When BeFe5O8 (space group F-43m) is calculated with r2SCAN, the net moment is 1.00 μB/atom.